DFT results

formula, symmetry, method, remark, energy of mixing from Ge3Si5C4 and Sn3Si5C4 in the Pm structure [meV/atom]
SnGe2Si5C4, "Pm, no. 6", r2SCAN meta-GGA, doubtful: the cell and its end members may not have kept one structure, 11.03